Formula	Space group	Method	Remark	Total magnetic moment per atom [μB/atom]
SrLaSc₃RuSn₂	P4/mmm	r2SCAN meta-GGA	-	0.00
chromium vanadium oxide CrVO₃	R-3	HSE06 hybrid DFT	-	0.00
U4Zr4P7	R3m	r2SCAN meta-GGA	-	0.00
Ti₂Nb₄N₃Cl₅F	Cm	r2SCAN+D4	the magnetic order is undecided	0.04
ZrGe₂Te₄	Cmmm	r2SCAN+rVV10	-	0.00
barium silver tantalum oxide Ba₂AgTaO₅	Cmcm	r2SCAN meta-GGA	-	0.00
SrBeS2	I-42d	r2SCAN meta-GGA	-	0.00
ScHf3TiMoN6	C2	r2SCAN meta-GGA	-	0.00
strontium nickel molybdenum oxide Sr₂NiMoO₆	I4/m	r2SCAN+U	-	0.00
In4SnTe4	I-43m	r2SCAN+rVV10	-	0.00
zinc tantalum oxide Zn₄Ta₂O₉	P-3c1	r2SCAN+rVV10	-	0.00
strontium vanadium oxide SrV₃O₉	C222₁	r2SCAN meta-GGA	the magnetic order is undecided	0.08
rhodium indium phosphide Rh₂InP₂	I4/mmm	r2SCAN+rVV10	-	0.00
W7O16	Imm2	r2SCAN+U	-	0.43
1T-VSe₂	P-3m1	r2SCAN meta-GGA	the magnetic order is undecided	0.36
RbBaZrNbO₆	R-3m	r2SCAN meta-GGA	-	0.00
calcium thorium silicide CaThSi₂	C2/c	r2SCAN meta-GGA	-	0.00
BaY₂MgAl₂Hf₂O₁₂	I-42d	HSEsol	-	0.00
CuAu2V3O12	C2/c	r2SCAN+U	-	0.00
titanium oxide Ti₁₀O₁₉	P-1	r2SCAN meta-GGA	the magnetic order is undecided	0.03
CsRbMo₃Tc₃Sb₃Se₃	P2₁/m	DFT-LDA	-	0.00
Cu6MgO8	Fm-3m	r2SCAN meta-GGA	the magnetic order is undecided	0.13
MoOsSi	Pnma	r2SCAN meta-GGA	-	0.00
nickel platinum oxide Ni₅Pt₃O₁₂	R3c	r2SCAN+U	-	0.40